DFT results

crystal & symmetry & system & method & remark & formation energy [eV] \\
\hline
In3Al4AsSb6 & R3m, rhombohedral & neutral interstitial Cu atom, 42-atom simulation cell, with respect to the elemental phases & r²SCAN & doubtful & 1.68 \\